DFT results

compound, symmetry, case, theory, remark, cleavage energy [J/m²]
1T-PtSe2, P-3m1, "sheet, 4 layers", optB88-vdW, doubtful: it includes the strain energy of another functional's geometry, 0.39